crystal & system & observed & method & computed band gap [eV] \\
\hline
tetragonal AgInSe$_{2}$ & (110) surface plane, 8.6 Å thick film & bulk AgInSe2 (I-42d): band gap = 1.18 eV & LDA & 1.01 \\